ωB97X-D3(BJ) predicts that the gas-phase oxidative addition of SiH2Cl2 to Ru(dmbd)(CO)2 to give Ru(SiH2Cl)(dmbd)Cl(CO)2 (dmbd: 2,3-dimethylbutadiene) has a Si-Cl Mayer BO (cleaved bond, product) of 0.10.